Computed values

We ran PBEsol+DMFT on NiFe₂Se₄ (C2/m) (biaxially strained by -2.25% in the (001) plane) and found that its calculated bandgap energy is 0.00 eV. When TlNa4Cl5 (Immm) is calculated with TASK, the calculated bandgap energy is 4.90 eV.